Calculated properties

ScSH(11-20) [P-6m2, No. 187], slab thickness = 5.2 Å by HSE06 → calculated band gap 1.80 eV
InBiO4 [P2/c], Zn substituting for In, 1 in 4 by PBEsol+SOC → net spin moment of the cell 1.073 μB, largest spin moment on one atom 0.368 μB, largest orbital moment on one atom, in size 0.002 μB